Simulation summary

[DFT-r2SCAN] Cs3Al11O18 in P-3m1: formation enthalpy = -3.06 eV atom⁻¹